DFT results

perovskite neodymium manganite was studied in DFT-HSE06 (remark: 4f levels left out), where its theoretical Eg^dir equals 1.54 eV.

NaCa₂EuF₈ (sodium calcium europium fluoride) (#139) was studied in DFT-HSE06, where its theoretical Eg^dir equals 5.35 eV.

Within DFT-HSE06, C₁₅H₁₃N₃O₂S (#2) is found to have a theoretical Eg^dir of 2.34 eV and a theoretical band-gap energy (incl. SOC) of 2.34 eV.

CeZnPN (#166) was studied in DFT-HSE06, where its theoretical Eg^dir equals 1.23 eV and its theoretical band-gap energy (incl. SOC) equals 1.15 eV.

MgFeF5 (C2/c) was studied in r2SCAN+U, where its theoretical Eg^dir equals 3.72 eV.

Within DFT-HSE06, C₂H₄Cl₂Pt (#2) is found to have a theoretical Eg^dir of 3.70 eV, a theoretical band-gap energy (incl. SOC) of 3.57 eV and a theoretical lowest direct bandgap including spin-orbit interaction of 3.60 eV.

Na₅Hf₂F₁₃ (sodium hafnium fluoride) (#12) was studied in GW (G0W0@r2SCAN), where its theoretical Eg^dir equals 11.49 eV, its spectral weight of the quasiparticle peak at the VBM equals 0.81, its Z_CBM equals 0.90, its theoretical band-gap energy (incl. SOC) equals 11.47 eV and its theoretical lowest direct bandgap including spin-orbit interaction equals 11.49 eV.

Within DFT-HSE06, BaAu₂SnSe₃S (#1) is found to have a theoretical Eg^dir of 1.42 eV, a theoretical band-gap energy (incl. SOC) of 1.29 eV and a theoretical lowest direct bandgap including spin-orbit interaction of 1.39 eV.

SrCa4S5 (C2/m) was studied in DFT-r2SCAN, where its theoretical Eg^dir equals 3.35 eV.

Ba4Co6F19 (C2) was studied in DFT-HSE06, where its theoretical Eg^dir equals 2.09 eV.

LaAc(BO₃)₂ (#15) was studied in DFT-HSE06, where its theoretical Eg^dir equals 6.53 eV, its theoretical band-gap energy (incl. SOC) equals 6.23 eV and its theoretical lowest direct bandgap including spin-orbit interaction equals 6.53 eV.

Within DFT-HSE06, LiMgPaS₄ (lithium magnesium protactinium sulfide) (#74) is found to have a theoretical Eg^dir of 2.99 eV, a theoretical band-gap energy (incl. SOC) of 2.79 eV and a theoretical lowest direct bandgap including spin-orbit interaction of 2.79 eV.